DFT results

Within HSE06 on r2SCAN geometries, a Zn atom (bonded to 4 O; 3.86 Å from the defect) at an O vacancy holding one H (charge -1; as H on metal; the missing O was bonded to 4 Zn; nearest metals Zn at 1.9 Å, Zn at 1.9 Å, Zn at 2.0 Å, Zn at 2.5 Å and In at 3.0 Å) in amorphous indium zinc oxide with an atomic In:Zn ratio of 1:5 (remark: such values missed their lab check; a learned potential made the glass; it may ionize in a larger cell; metals trap two of the electrons, and in HSE06 such forms are almost never as stable as charge +1) is found to have a C_Q(⁶⁷Zn) of 35.1 MHz.

Within LAK on r2SCAN geometries, a Zn atom (bonded to 4 O; 2.75 Å from the defect) (the lower in coupling of 2 such) at interstitial H (charge -1; as a hydroxyl; nearest metals Zn at 2.4 Å, Zn at 2.4 Å, Zn at 2.7 Å, Zn at 2.8 Å and Zn at 2.9 Å) in amorphous In-Zn oxide (In:Zn = 1:3) (remark: such values missed their lab check; a learned potential made the glass; it may ionize in a larger cell; metals trap two of the electrons, and in HSE06 such forms are almost never as stable as charge +1; includes a lasting rearrangement of the glass) is found to have a C_Q(⁶⁷Zn) of 15.9 MHz.

Within HSE06 on r2SCAN geometries, a Zn atom (bonded to 4 O at 1.98 to 2.23 Å) in amorphous gallium zinc oxide with an atomic Ga:Zn ratio of 2:1 (undefected host, quenched structure no. 7) (remark: such values missed their lab check; a learned potential made the glass) is found to have a C_Q(⁶⁷Zn) of 22.6 MHz.

A Zn atom (bonded to 5 O; 3.48 Å from the defect) at an O vacancy (charge +2; the missing O was bonded to 1 In, 2 Ga and 1 Zn; nearest metals In at 2.3 Å, Ga at 2.3 Å, Ga at 2.4 Å, Zn at 2.9 Å and Ga at 3.0 Å) in amorphous In-Ga-Zn-O (In:Ga:Zn = 3:2:1) was studied in HSE06 on r2SCAN geometries (remark: such values missed their lab check; a learned potential made the glass; the sign means little, as η is near 1), where its C_Q(⁶⁷Zn) equals -15.0 MHz.

Within HSE06 on r2SCAN geometries, a Zn atom (bonded to 4 O; 3.88 Å from the defect) at an O vacancy (charge 0; the missing O was bonded to 1 Ga and 2 Zn; nearest metals Zn at 1.6 Å, Zn at 1.6 Å, Ga at 2.4 Å, Zn at 2.7 Å and Zn at 2.8 Å) in amorphous gallium zinc oxide with an atomic Ga:Zn ratio of 1:5 (remark: such values missed their lab check; a learned potential made the glass) is found to have a C_Q(⁶⁷Zn) of -13.2 MHz.

Within LAK on r2SCAN geometries, a Zn atom (bonded to 4 O; 2.22 Å from the defect) at interstitial H (charge -1; as a hydroxyl; nearest metals Zn at 2.2 Å, Zn at 2.4 Å, Ga at 2.5 Å, Ga at 3.0 Å and Ga at 3.0 Å) in amorphous gallium zinc oxide with an atomic Ga:Zn ratio of 1:1 (remark: such values missed their lab check; a learned potential made the glass; metals trap two of the electrons; includes a lasting rearrangement of the glass) is found to have a C_Q(⁶⁷Zn) of 38.5 MHz.

Within r²SCAN, a Zn atom (bonded to 4 O; 2.92 Å from the defect) at an O vacancy with two H 3.6 and 3.9 Å away (charge +2; as one H on metal and a hydroxyl; the missing O was bonded to 1 In and 3 Zn; the metals nearest to the vacant site are Zn at 1.7 Å, Zn at 2.2 Å, Zn at 2.2 Å, In at 2.5 Å and Zn at 3.0 Å) in amorphous In-Ga-Zn-O (In:Ga:Zn = 2:1:3) (remark: such values missed their lab check; a learned potential made the glass) is found to have a C_Q(⁶⁷Zn) of -17.7 MHz and an electric field gradient asymmetry parameter of 0.38.

Within r²SCAN, a Zn atom (bonded to 5 O at 1.90 to 2.32 Å) in amorphous In-Ga-Zn oxide (In:Ga:Zn = 1:3:6) (defect-free, quenched sample 7) (remark: such values missed their lab check; a learned potential made the glass; the sign means little, as η is near 1) is found to have a C_Q(⁶⁷Zn) of -13.7 MHz and an electric field gradient asymmetry parameter of 0.91.

A Zn atom (with a share of the trapped electrons; neighbours O at 1.95, 1.99 and 2.08 Å; nearest metal Zn at 2.48 Å; 1.68 Å from the defect) at an O vacancy (charge 0; the missing O was bonded to 4 Zn; nearest metals Zn at 1.6 Å, Zn at 1.7 Å, Zn at 1.8 Å, Zn at 2.4 Å and Zn at 3.4 Å) in amorphous indium zinc oxide with an atomic In:Zn ratio of 1:2 was studied in LAK on r2SCAN geometries (remark: such values missed their lab check; a learned potential made the glass; the sign means little, as η is near 1), where its C_Q(⁶⁷Zn) equals 16.8 MHz and its electric field gradient asymmetry parameter equals 0.97.

A Zn atom (bonded to 3 O and 1 H; to 4 O without the defect; 1.72 Å from the defect) at an O vacancy holding one H (charge +1; as H on metal; the missing O was bonded to 1 Ga and 3 Zn; nearest metals Zn at 1.8 Å, Zn at 1.8 Å, Zn at 2.2 Å, Ga at 2.7 Å and Zn at 3.3 Å) in amorphous In-Ga-Zn-O (In:Ga:Zn = 1:1:2) was studied in HSE06 on r2SCAN geometries (remark: such values missed their lab check; a learned potential made the glass), where its C_Q(⁶⁷Zn) equals 25.4 MHz.

Within HSE06 on r2SCAN geometries, a Zn atom (bonded to 4 O at 1.94 to 2.02 Å) in amorphous In-Ga-Zn-O (In:Ga:Zn = 1:2:1) (undefected host, quenched structure no. 8) (remark: such values missed their lab check; a learned potential made the glass) is found to have a C_Q(⁶⁷Zn) of 15.7 MHz.

A Zn atom (bonded to 4 O at 1.90 to 2.06 Å) in amorphous In-Ga-Zn-O (In:Ga:Zn = 5:1:6) (undefected host, quenched structure no. 5) was studied in HSE06 on r2SCAN geometries (remark: such values missed their lab check; a learned potential made the glass), where its C_Q(⁶⁷Zn) equals 19.7 MHz.

Within r²SCAN, a Zn atom (bonded to 4 O; 3.85 Å from the defect) at interstitial H (charge -1; as a hydroxyl; nearest metals Zn at 2.5 Å, Zn at 2.5 Å, Zn at 2.5 Å, Zn at 2.8 Å and Ga at 3.2 Å) in amorphous In-Ga-Zn-O (In:Ga:Zn = 1:1:4) (remark: such values missed their lab check; a learned potential made the glass; it may ionize in a larger cell; metals trap two of the electrons, and in HSE06 such forms are almost never as stable as charge +1) is found to have a C_Q(⁶⁷Zn) of 20.8 MHz and an electric field gradient asymmetry parameter of 0.68.

Within LAK on r2SCAN geometries, a Zn atom (bonded to 4 O; 3.15 Å from the defect) at interstitial H (charge -1; as H on metal; nearest metals In at 1.8 Å, Zn at 2.6 Å, In at 3.1 Å, Zn at 3.1 Å and Zn at 3.1 Å) in amorphous indium zinc oxide with an atomic In:Zn ratio of 1:1 (remark: such values missed their lab check; a learned potential made the glass; usually not the lowest form at this charge) is found to have a C_Q(⁶⁷Zn) of 22.6 MHz.

Within HSE06 on r2SCAN geometries, a Zn atom (bonded to 4 O at 1.86 to 2.06 Å) in amorphous Ga-Zn oxide (Ga:Zn = 5:1) (defect-free, quenched sample 4) (remark: such values missed their lab check; a learned potential made the glass) is found to have a C_Q(⁶⁷Zn) of -29.9 MHz.

Within r²SCAN, a Zn atom (bonded to 5 O; to 4 O without the defect; 2.52 Å from the defect) at an O vacancy holding two H (charge +2; as one H on metal and a hydroxyl; the missing O was bonded to 1 Ga and 3 Zn; nearest metals Ga at 1.7 Å, Zn at 2.3 Å, Zn at 2.8 Å, Zn at 3.0 Å and Zn at 3.4 Å) in amorphous gallium zinc oxide with an atomic Ga:Zn ratio of 1:2 (remark: such values missed their lab check; a learned potential made the glass) is found to have a C_Q(⁶⁷Zn) of 18.3 MHz and an electric field gradient asymmetry parameter of 0.60.

Within HSE06 on r2SCAN geometries, a Zn atom (with a share of the trapped electrons; neighbours O at 2.08, 2.08, 2.08 and 2.30 Å; nearest metal Zn at 2.53 Å; 1.79 Å from the defect) at an O vacancy with one H 3.5 Å away (charge -1; as H on metal; the missing O was bonded to 3 In and 1 Zn; the metals nearest to the vacant site are Zn at 1.5 Å, Zn at 1.7 Å, Zn at 1.8 Å, Zn at 2.4 Å and Zn at 3.2 Å) in a-InGaZnO4 (remark: such values missed their lab check; a learned potential made the glass; metals trap two of the electrons, and in HSE06 such forms are almost never as stable as charge +1; includes a lasting rearrangement of the glass) is found to have a C_Q(⁶⁷Zn) of 14.3 MHz and an electric field gradient asymmetry parameter of 0.20.

A Zn atom (bonded to 4 O; 3.83 Å from the defect) at interstitial H (charge -1; as a hydroxyl; nearest metals Zn at 2.5 Å, Zn at 2.6 Å, Zn at 2.6 Å, In at 2.7 Å and In at 2.8 Å) in amorphous indium zinc oxide with an atomic In:Zn ratio of 2:1 was studied in LAK on r2SCAN geometries (remark: such values missed their lab check; a learned potential made the glass; it may ionize in a larger cell; metals trap two of the electrons, and in HSE06 such forms are almost never as stable as charge +1), where its C_Q(⁶⁷Zn) equals 26.2 MHz.

Within LAK on r2SCAN geometries, a Zn atom (bonded to 5 O; 3.98 Å from the defect) at an O vacancy (charge 0; the missing O was bonded to 2 In and 2 Zn; nearest metals Zn at 1.5 Å, In at 1.9 Å, In at 2.0 Å, Zn at 2.9 Å and Zn at 3.5 Å) in amorphous In-Ga-Zn-O (In:Ga:Zn = 5:1:3) (remark: such values missed their lab check; a learned potential made the glass; the structure isn't a minimum in HSE06) is found to have a C_Q(⁶⁷Zn) of -16.7 MHz.

A Zn atom (bonded to 5 O; 3.30 Å from the defect) at an O vacancy (charge +2; the missing O was bonded to 2 Ga and 1 Zn; nearest metals Ga at 1.9 Å, Zn at 2.1 Å, Ga at 2.6 Å, Ga at 3.2 Å and Zn at 3.3 Å) in amorphous In-Ga-Zn oxide (In:Ga:Zn = 1:3:2) was studied in HSE06 on r2SCAN geometries (remark: such values missed their lab check; a learned potential made the glass; the sign means little, as η is near 1), where its C_Q(⁶⁷Zn) equals -11.3 MHz.